Calculated properties

cluster of 2 Au atoms on Si(111) with each top Si atom bonded to one CH₃, minimum-energy configuration found, non-reacted with the surface | rev-vdW-DF2 (remark: the same calculation in r2SCAN+rVV10 missed its lab check; may include a change of the surface itself; an atom lies within the surface; includes the cost of raising sunken adatoms to the surface; the intact adatom is only metastable) | energy gain per atom on clustering of isolated adatoms (positive if clustering is favorable) 1.08 eV | E_detach (one atom to an isolated adatom) 2.16 eV
supported Ti_5 cluster on a single layer of MoTe₂, minimum-energy configuration found, non-reacted with the surface | DFT-PBEsol (remark: the same calculation in r2SCAN+rVV10 missed its lab check) | energy gain per atom on clustering of isolated adatoms (positive if clustering is favorable) 1.52 eV | formation energy per atom with respect to bulk metal 1.93 eV | binding energy per atom relative to free atoms (positive = bound) 3.89 eV | dissociation energy into adsorbed 3-atom and 2-atom clusters 2.53 eV
a 3-atom Ti cluster on bare NiSi(010), in the setting Pnma, whose b is the shortest axis, lowest form found, including any reaction with the surface | RPBE (remark: the same calculation in r2SCAN+rVV10 missed its lab check; may include a change of the surface itself; it reacts with the surface, and a lower structure may well be missing; the thin slab distorts; the surface is metastable, as it has a lower form) | energy gain per atom on clustering of isolated adatoms (positive if clustering is favorable) 0.21 eV
supported In_4 cluster on the θ-TaN(0001) surface with a complete NH layer in the next N positions, minimum-energy configuration found, non-reacted with the surface | DFT-PBEsol (remark: the same calculation in r2SCAN+rVV10 missed its lab check; an idealized termination) | energy gain per atom on clustering of isolated adatoms (positive if clustering is favorable) -0.21 eV | E_detach (one atom to an isolated adatom) -0.35 eV | binding energy per atom relative to free atoms (positive = bound) 1.80 eV | dissociation energy into adsorbed 2-atom and 2-atom clusters -0.38 eV
Pd3 cluster on Rh(111), minimum-energy configuration found, non-reacted with the surface | r²SCAN+rVV10 (remark: this method missed its lab check; the slab's magnetism may be an artefact) | energy gain per atom on clustering of isolated adatoms (positive if clustering is favorable) 0.27 eV | E_detach (one atom to an isolated adatom) 0.51 eV | binding energy per atom relative to free atoms (positive = bound) 3.98 eV
Sn4 cluster on Pt(111), minimum-energy configuration found, non-reacted with the surface | DFT-PBEsol (remark: the same calculation in r2SCAN+rVV10 missed its lab check) | energy gain per atom on clustering of isolated adatoms (positive if clustering is favorable) -0.23 eV | E_detach (one atom to an isolated adatom) -0.40 eV | dissociation energy into adsorbed 2-atom and 2-atom clusters -0.49 eV
Re6 cluster on Mo(110), minimum-energy configuration found, non-reacted with the surface | DFT-PBEsol (remark: the same calculation in r2SCAN+rVV10 missed its lab check) | energy gain per atom on clustering of isolated adatoms (positive if clustering is favorable) 0.47 eV | E_detach (one atom to an isolated adatom) 0.81 eV | formation energy per atom with respect to bulk metal 1.02 eV | binding energy per atom relative to free atoms (positive = bound) 7.77 eV | dissociation energy into adsorbed 4-atom and 2-atom clusters 1.11 eV | dissociation energy into adsorbed 3-atom and 3-atom clusters 1.46 eV
supported W_6 cluster on bare β-phase Si₃N₄(0001), minimum-energy configuration found, non-reacted with the surface | r²SCAN+rVV10 (remark: this method missed its lab check; the intact adatom is only metastable; rests on an intact structure that is metastable against reacting with the surface; the surface is metastable, as it has a lower form) | energy gain per atom on clustering of isolated adatoms (positive if clustering is favorable) -0.19 eV
a 5-atom Co cluster on α-cristobalite SiO2(101) with 4.9 Si-H per nm², lowest form found, unreacted with the surface | r²SCAN+rVV10 (remark: this method missed its lab check; may include a change of the surface itself; rests on an intact structure that is metastable against reacting with the surface; the heaped form may be barely stable, or a saddle) | energy gain per atom on clustering of isolated adatoms (positive if clustering is favorable) 1.87 eV | E_detach (one atom to an isolated adatom) 1.59 eV | binding energy per atom relative to free atoms (positive = bound) 2.31 eV | dissociation energy into adsorbed 3-atom and 2-atom clusters 2.23 eV
Mn2 cluster on Ir(111), minimum-energy configuration found, non-reacted with the surface | DFT-PBEsol (remark: the same calculation in r2SCAN+rVV10 missed its lab check) | energy gain per atom on clustering of isolated adatoms (positive if clustering is favorable) 0.01 eV | E_detach (one atom to an isolated adatom) 0.02 eV | binding energy per atom relative to free atoms (positive = bound) 4.21 eV
cluster of 5 palladium atoms on a bare (10-10)-oriented wurtzite ZnO substrate, minimum-energy configuration found, non-reacted with the surface | rev-vdW-DF2 (remark: the same calculation in r2SCAN+rVV10 missed its lab check) | energy gain per atom on clustering of isolated adatoms (positive if clustering is favorable) 0.81 eV | E_detach (one atom to an isolated adatom) 1.19 eV | formation energy per atom with respect to bulk metal 1.26 eV | binding energy per atom relative to free atoms (positive = bound) 2.77 eV | dissociation energy into adsorbed 3-atom and 2-atom clusters 1.82 eV
6-atom Bi cluster on hydroxylated α-Al₂O₃(0001), with 15.3 bridging OH per nm², minimum-energy configuration found, non-reacted with the surface | r²SCAN+rVV10 (remark: this method missed its lab check) | energy gain per atom on clustering of isolated adatoms (positive if clustering is favorable) 1.81 eV | E_detach (one atom to an isolated adatom) 2.24 eV | binding energy per atom relative to free atoms (positive = bound) 2.10 eV | dissociation energy into adsorbed 4-atom and 2-atom clusters 1.12 eV | dissociation energy into adsorbed 3-atom and 3-atom clusters 1.88 eV